DFT results

When the band of the antisymmetric Si-N stretch of NH bonded to two Si (one mode per cell) at the reacting site after the step N-H* + SiMe2(NMe2)2 → N-SiMe(NMe2)2* + CH4 on (0001)-oriented β-Si<sub>3</sub>N<sub>4</sub> with 6.0 NH<sub>2</sub> and 6.0 NH surface species per nm² (cell area 1.5 nm²) is calculated with GGA-PBEsol (remark: not checked against measurements; the product may have lower forms), the out-of-plane IR intensity per cell is 23 km/mol.